DFT results

Calculations on the reaction C6H6O3P* + H* → PhPO3H2 at a full inhibitor layer of phenylphosphonic acid (bound by PhPO3H2 + OH* → PC6H5O3* + H* + H2O; 3.3 per nm²) on amorphous HfO2 with 6.7 OH per nm² (1.19 nm² cell) with transition-state theory on ωB97M-V//r2SCAN+rVV10 (remark: r2SCAN+rVV10 missed its lab check on layers' densities and losses; no saddle was found; one patch of a glass that a learned potential made; the loss may only thin the layer; with estimated vibrations) yield a log₁₀ of the net reaction rate per surface site (s⁻¹) at 150 °C, side reactions ignored of -35.0, a log₁₀ of the net reaction rate per surface site (s⁻¹) at 250 °C, side reactions ignored of -24.8, a log₁₀ of the net reaction rate per surface site (s⁻¹) at 350 °C, side reactions ignored of -18.0 and a log₁₀ of the net reaction rate per surface site (s⁻¹) at 450 °C, side reactions ignored of -13.0.